DFT results

| formula | space group | system | method | remark | substitution energy [eV] |
|---|---|---|---|---|---|
| antiperovskite Ca3OSn | Pm-3m | substitutional phosphorus on the oxygen site (PO), 1 out of 7 | PBE+D3(BJ) | doubtful: it includes the strain energy of another functional's geometry | 5.51 |
| trigonal ordered In0.5Ga0.5Se0.75Te0.25 | P3m1 | substitutional mercury on the indium site (HgIn) (site 1 of 2), 1 out of 8 | rSCAN | doubtful: it includes the strain energy of another functional's geometry | 1.37 |
| orthorhombic IrO4Rh | Cmmm | substitutional vanadium on the rhodium site, 1 out of 4 | PBE | doubtful: it includes the strain energy of another functional's geometry | -4.60 |
| trigonal Ge5Si6Sn | P3m1 | substitutional cobalt on the silicon site (CoSi) (site 3 of 6), 1 out of 18 | PBEsol | - | 1.46 |
| tetragonal CFe2Li2S | P4mm | substitutional nitrogen on the carbon site (NC), 1 out of 4 | RPBE | doubtful: it includes the strain energy of another functional's geometry | -0.24 |
| hexagonal titanium monocarbide (TiC) | P63/mmc | substitutional nitrogen on the carbon site (NC), 1 out of 16 | optB88-vdW | doubtful: it includes the strain energy of another functional's geometry | -2.77 |
| TaNb2N3 | Cm | S substituting for N (next to 3 Nb and 3 Ta), 1 in 18 | MACE-MPA-0 (machine-learned potential) | - | 2.39 |
| KNbF6 | P42/mcm | Sn substituting for Nb, 1 in 4 | PBE | - | 7.79 |